Calculated properties

In the lab, SiC (4H, P63mc) shows an electron affinity of 3.2 eV. DFT (LDA) gives a sheet of SiC (R3m) (1 layer) an E_vac − E_CBM of 2.75 eV.
HSE12s gives the (110) surface of Ag2BiSbSe4 (Imma) (5.7 Å film) a valence band maximum below the vacuum level of 5.07 eV.
SCAN predicts that a neutral Ge-on-Nb antisite in ZrNbCGe (P-3m1) (32-atom cell, from the pure elements) (remark: doubtful: it includes the strain energy of another functional's geometry) has a defect formation energy of 4.51 eV.
DFT-HSE06 predicts that a neutral Zn antisite on the Pt site (ZnPt) in ZnPt₂MgSr (#119) (supercell size: 25 atoms) has a near-Fermi-level density of states (DOS, window half-width ≈ 0.4 eV) of 0.317 states/eV per atom.
DFT-PBEsol predicts that a (101)-oriented film of Au₄Rh (slab thickness ca. 10 Å, Miller indices {531} in the underlying cubic lattice, Pt substitution at the outermost Au positions) has a workfunction of 5.57 eV.
SG4 predicts that Ga substituting for Zn (GaZn) in Zn₂WTi₃ (#123) (1 out of 8) (remark: doubtful: it includes the strain energy of another functional's geometry) has a substitution energy of -0.85 eV.
optB88-vdW gives AlB2-type niobium diboride (#191) a near-Fermi-level density of states (DOS, window half-width ≈ 0.4 eV) of 0.336 states/eV per atom.
DFT-PBEsol gives Ti substituting for Sc (TiSc) (12-fold site) in Sn₂Sc₆Si (#157) (1 out of 18) an a-axis length of 7.624 Å, a lattice parameter c of 3.842 Å, an average distance from the impurity site to the 12 nearest atoms of 3.076 Å and a ΔV/V (per-atom volumes) of -1.176 %.
DFT-r2SCAN predicts that Co₂Fe(110) (#12) (10.2 Å slab) has a net spin moment of 2.25 μB per atom.
TM predicts that a neutral In vacancy (VIn) (site 1 of 2) in Al₂GaIn₃Sb₆ (#3) (relative to the pure elements, supercell of 24 atoms) (remark: doubtful: it includes the strain energy of another functional's geometry) has a defect formation energy of 2.33 eV.
DFT (LDA) gives Cu₂Y₂O₅(100) (#12) (11.5 Å slab) a near-Fermi-level density of states (DOS, window half-width ≈ 0.2 eV) of 0.306 states/eV per atom.
SevenNet-l3i5 (machine-learned potential) gives BaAg2VS4 (I222) an E_f of -0.89 eV/atom.
DFT-r2SCAN gives Zn₂Hf₃ (#123) a near-Fermi-level density of states (DOS, window half-width ≈ 0.2 eV) of 0.545 states/eV per atom.
DFT-PBEsol gives the neutral Ni self-interstitial (Niᵢ) in Al₄NiIr₃Y₂ (#115) (supercell size: 30 atoms) (remark: doubtful: it relaxed to a cell whose proportions differ from the given one's by over 8%) a near-Fermi-level density of states (DOS, window half-width ≈ 0.4 eV) of 0.524 states/eV per atom.
DFT-PBEsol gives Cu₂PtCo (#99) a near-Fermi-level density of states (DOS, window half-width ≈ 0.2 eV) of 0.668 states/eV per atom, an average v_F of 3.680 10⁵ m/s, a spin polarization P close to the Fermi level of -43.66 %, a G_H of 84.82 GPa, an E_Hill of 223.5 GPa and an elastic stiffness c11 of 340.5 GPa.
DFT-PBEsol gives NbK₃O₂S₂ (#42) a conduction-band effective mass of 1.16 mₑ.
DFT-HSE06 predicts that Zn substituting for Cu (ZnCu) in Al₂CuPt₃ (#123) (1 out of 4) has a substitution energy of -0.67 eV.
N12 gives Pt₂YCa (#38) a near-Fermi-level density of states (DOS, window half-width ≈ 0.2 eV) of 0.443 states/eV per atom and an average v_F of 5.168 10⁵ m/s.
DFT-HSE06 gives the (001) surface of Ca3VN3 (Cmcm) (12.5 Å film) an E_vac − E_CBM of 2.34 eV.
DFT-PBEsol predicts that the (101) surface of Fe5Co3Pt2 (P4/mmm) (10.8 Å film) has a mean nearest-neighbor separation of 2.426 Å, a distance between the top and bottom atomic planes of the slab of 10.44 Å and a shortest interatomic contact of 2.322 Å.
DFT-PBEsol predicts that Ga₇Ir₂Sc (#69) has a near-Fermi-level density of states (DOS, window half-width ≈ 0.4 eV) of 0.423 states/eV per atom.
DFT-HSE06 predicts that TaLi₂O₃(010) (#12) (8.8 Å slab) has an E_vac − E_CBM of 2.15 eV.
DFT-r2SCAN predicts that a neutral Xe interstitial in YbIn (Pm-3m) (32-atom cell) (remark: doubtful: the average over energy may be far from the value at the Fermi level itself, and can even change the other way) has a near-Fermi-level density of states (DOS, window half-width ≈ 0.4 eV) of 4.545 states/eV per atom.
DD-r2SCANH gives a neutral O vacancy (VO) (site 3 of 4) in CrMgP₂O₇ (#5) (supercell size: 33 atoms) a computed width of the largest electronic gap close to E_F of 6.195 eV, a computed energy of the lowest unoccupied state relative to the highest occupied state of 6.195 eV, a net spin magnetic moment per cell of 12 μ_B and a largest local magnetic moment (spin contribution) of 3.419 μ_B.